According to DFT-r2SCAN, the (0001) surface of BiNiTeO6 (P-31c) (ending in half a plane of Bi over 3 O) has a surface energy σ of 0.7 J/m². At the DFT-r2SCAN level, the (0001) surface of barium yttrium sulfide BaY2S3 (P-3m1) (terminated by half a plane of Ba over S) shows a surface energy σ of 0.8 J/m². According to DFT-r2SCAN, the (110) surface of Ti6CN2 (P42/mnm) (ending in 3 Ti over Ti6C2N4) has a surface energy σ of 2.7 J/m². At the r2SCAN+rVV10 level, the (100) surface of Sb2Se3 (C2/m) (ending in Se over Sb) shows a surface energy σ of 0.2 J/m². According to DFT-r2SCAN, the (20-1) surface of Sr2ZrTaO6 (C2/m) (ending in half a plane of Zr over 2 O) has a surface energy σ of 1.4 J/m². At the DFT-r2SCAN level, the (201) surface of zirconium tungsten silicide Zr2WSi2 (P4/mbm) (terminated by Si over Zr) shows a surface energy σ of 2.2 J/m². According to DFT-r2SCAN, the (100) Cu2PSe4 surface (I-42m) (terminated by 2 Se over Cu2P) has a surface energy σ of 0.3 J/m². According to DFT-r2SCAN, the (101) surface of praseodymium gold phosphide Pr2AuP3 (Pnma) (terminated by half a plane of P over P) has a surface energy σ of 0.9 J/m². According to DFT-r2SCAN, the (001) surface of NbIrSi (Pnma) (ending in Nb over Si) has a surface energy σ of 3.0 J/m². At the DFT-r2SCAN level, the (10-10) surface of bismuth titanium tantalum oxide BiTiTaO6 (P-31c) (terminated by Ti (out of TiTa) over half a plane of O, half a plane of O, Ta (out of TiTa) and Bi2O4) shows a surface energy σ of 0.9 J/m². At the DFT-r2SCAN level, the (100) surface of Pd5AlGe (P4/mmm) (ending in half a plane of Pd2Al over Pd3Ge) shows a surface energy σ of 1.5 J/m². At the DFT-r2SCAN level, the (101) ZnLaPO surface (P4/nmm) (terminated by P over ZnO) shows a surface energy σ of 0.9 J/m². At the DFT-r2SCAN level, the (001) CaS3O10 surface (P2_1/c) (terminated by O (out of 3 O) over O, S, O, 2 O (out of 3 O), SO, O, O, CaO2, 2 S, CaO2, O, O, SO, 3 O, O, S, O, O, S, O, 3 O, SO and 2 O) shows a surface energy σ of 0.2 J/m². According to DFT-r2SCAN, the (001) surface of yttrium zirconium nitride Y4ZrN5 (I4/m) (terminated by Y4ZrN5 over Y4ZrN5) has a surface energy σ of 1.2 J/m². At the DFT-r2SCAN level, the (010) surface of K2Cu(CO3)2 (Fdd2) (ending in O over O, half a plane of C and KO) shows a surface energy σ of 0.4 J/m². According to DFT-r2SCAN, the (001) surface of nickel palladium germanide NiPdGe (P4/nmm) (terminated by Pd over Ge) has a surface energy σ of 1.2 J/m². At the r2SCAN+rVV10 level, the (10-2) surface of lanthanum ytterbium sulfide LaYb3S6 (P2_1/m) (terminated by La over S) shows a surface energy σ of 0.8 J/m². At the DFT-r2SCAN level, the (13-1) chromium tetraphosphide surface (C2/c) (terminated by P over 2 P) shows a surface energy σ of 0.7 J/m². At the DFT-r2SCAN level, the (10-11) Laves phase Fe3U2Ge surface (terminated by half a plane of Ge over UFe) shows a surface energy σ of 1.8 J/m². At the DFT-r2SCAN level, the (30-1) Mg2Si2AsP3 surface (C2) (terminated by P over Mg2Si2AsP) shows a surface energy σ of 0.9 J/m². At the DFT-r2SCAN level, the (100) surface of bismuth manganese tin oxide BiMnSnO6 (P4_2nm) (terminated by O over 2 O, BiMnSn, 2 O, O, O and 2 O) shows a surface energy σ of 1.0 J/m². At the DFT-r2SCAN level, the (011) Sc2SeS2 surface (Immm) (terminated by S over Sc) shows a surface energy σ of 0.4 J/m². At the DFT-r2SCAN level, the (01-18) surface of zirconium niobium carbide ZrNb3C4 (R-3m) (terminated by ZrNb3C4 over ZrNb3C4) shows a surface energy σ of 1.6 J/m². At the DFT-r2SCAN level, the (0001) C40 vanadium disilicide surface (P6_222) (terminated by VSi2 over VSi2) shows a surface energy σ of 2.1 J/m².